PBEsol+DMFT gives the (110) facet of intermetallic RuRh2Co (space group P4/mmm) (5.6 Å film) a largest long-lived d-shell local moment in the paramagnetic state of 1.357 μ_B, a maximum instantaneous local moment of a d shell of 1.826 μ_B and a quasiparticle mass enhancement 1/Z of 2.558. PBEsol+DMFT predicts that intermetallic Nb4MnFe5Al2 (space group Amm2) has a largest long-lived d-shell local moment in the paramagnetic state of 1.557 μ_B, a maximum instantaneous local moment of a d shell of 2.475 μ_B and a quasiparticle mass enhancement 1/Z of 2.635. PBEsol+DMFT predicts that CaLa2RhS2O4 (space group P-1) has a largest long-lived d-shell local moment in the paramagnetic state of 0.694 μ_B and a maximum instantaneous local moment of a d shell of 1.399 μ_B. PBEsol+DMFT gives a neutral vacancy on the Cr sublattice in Cr2FeRhN (chromium iron rhodium nitride) (space group P4/mmm) (30-atom cell) a largest long-lived d-shell local moment in the paramagnetic state of 0.853 μ_B and a maximum instantaneous local moment of a d shell of 2.237 μ_B.